First-principles data

Task: estimate the PBEsol result for Co2Fe5Pd in Imm2.
Answer: magnetic moment 2.02 Bohr magnetons per atom